Simulation summary

Q: What does DD-PBE0 on HSE06 geometries give for barium substituting for hafnium neighboring sulfur substituting for oxygen in monoclinic HfO2 (charge +1, spin 1/2, on the O site with 3 Hf at a mean 2.08 Å, about C1 symmetry, nucleus: Ba with 7 O at 2.34 to 3.36 Å and 1 S at 2.84 Å, part of the defect, 2.84 Å from the atom with the most spin) (remark: this charge is never the stable one)?
A: The N↑ − N↓ in the atom's Voronoi cell is 0.025 electrons.